DFT results

band alignment (HSE06, as a correction to r²SCAN+rVV10) run on Zn2TeCl3 in P21/c, (10-2) surface, against: TiO2 finished: HSE06 conduction band minimum of the most stable surface referenced to the rutile TiO₂ CBM = 0.87 eV, hole barrier height from rutile TiO₂ (HSE06) = -0.79 eV, HSE06 barrier height min(Φ_e, Φ_h) from TiO₂ (rutile) = -0.79 eV